Simulation summary

zinc substituting for hafnium near the interface of amorphous HfO2 on amorphous In3GaZn2O8, 1.7 Å into the amorphous HfO2 from interface 2, at a site bonded to 6 O | HISS (remark: one site in one model; a metastable level in HSE06; involves a charge at which the stack's own anions bond to each other; not converged with the cell's size; the same calculation in HSE06 missed its lab check) | thermodynamic transition level ε(+2/+1) relative to the valence band maximum of amorphous In3GaZn2O8 2.32 eV
interstitial oxygen near the interface between amorphous Al2O3 and the underlying amorphous In3GaZn2O8, 1.3 Å into the amorphous Al2O3 from interface 1, bonded to 2 O at charge +2, bonded to 3 Al at charge -2 | r2SCAN (remark: one site in one model; a metastable level in HSE06; the glass itself may hold the carrier; the defect moves or rebonds away from this site; its depth differs with its charge; the same calculation in HSE06 missed its lab check) | thermodynamic transition level ε(-1/-2) relative to the valence band maximum of amorphous In3GaZn2O8 0.58 eV